amorphous InGaZnO₄ generated with a cooling rate of 3 K/ps, O atom (bonded to 1 In, 1 Ga and 1 Zn; 3.91 Å from the defect) (the higher in coupling of 2 such) at an O vacancy (charge +2; the missing O was bonded to 2 In and 1 Zn; nearest metals In at 2.2 Å, Zn at 2.5 Å, Ga at 2.9 Å, In at 3.4 Å and Zn at 3.5 Å) by HSE06 on r2SCAN geometries (remark: such values missed their lab check; a learned potential made the glass) => ¹⁷O quadrupole coupling C_Q (eQV_zz/h) 5.13 MHz
amorphous mixed oxide of indium, gallium and zinc in the atomic proportions 5:1:3, O atom (bonded to 2 In and 2 Zn; 2.77 Å from the defect) at interstitial H (charge -1; as H on metal; nearest metals In at 1.8 Å, In at 2.3 Å, In at 2.4 Å, Zn at 2.7 Å and In at 3.4 Å) by HSE06 on r2SCAN geometries (remark: such values missed their lab check; a learned potential made the glass; usually not the lowest form at this charge; includes a lasting rearrangement of the glass) => ¹⁷O quadrupole coupling C_Q (eQV_zz/h) 3.73 MHz
amorphous mixed oxide of indium, gallium and zinc in the atomic proportions 2:1:3, O atom (bonded to 1 In and 3 Zn at 1.97 to 2.14 Å), defect-free quenched configuration #2 by LAK on r2SCAN geometries (remark: such values missed their lab check; a learned potential made the glass; the sign means little, as η is near 1) => ¹⁷O quadrupole coupling C_Q (eQV_zz/h) 2.56 MHz
amorphous In-Ga-Zn oxide (In:Ga:Zn = 5:1:6), O atom (bonded to 2 In and 1 Ga at 1.83 to 2.19 Å), defect-free, quenched sample 2 by LAK on r2SCAN geometries (remark: such values missed their lab check; a learned potential made the glass) => ¹⁷O quadrupole coupling C_Q (eQV_zz/h) 4.32 MHz